Computed values

LDA gives AgAuSn (I4mm) (remark: doubtful: it includes the strain energy of another functional's geometry) a total-energy difference E − E_F-43m of -1.87 meV per atom. rSCAN predicts that HfAuIn (P4/nmm) (remark: doubtful: it includes the strain energy of another functional's geometry) has a total-energy difference E − E_F-43m of 130.4 meV per atom. TPSS gives HfPtSi (P-62m) (remark: doubtful: it includes the strain energy of another functional's geometry) a total-energy difference E − E_F-43m of -126.8 meV per atom.